| crystal | theory | V/N [Å^3/atom] |
|---|---|---|
| thortveitite-type Sc$_2$Ge$_2$O$_7$ | rigid-ion Morse (force field) | 12.6 |